DFT results

HSE06+rVV10 on r2SCAN+rVV10 geometries predicts that an isolated Pd atom on suspended defect-free single-layer 2H-WSe2, strained 2% biaxially in tension (adsorbed state, 81-atom supercell of the sheet) has an energy of the highest occupied state referenced to the atom-side vacuum level of -5.55 eV and an E_LUMO − E_vac (atom side) of -3.77 eV.
r2SCAN+rVV10 gives single Sb atom on free-standing ML 1H-MoTe2 with one empty Te column (adsorbed state, 61-atom supercell of the sheet) an energy of the highest occupied state referenced to the atom-side vacuum level of -5.00 eV and an E_LUMO − E_vac (atom side) of -4.77 eV.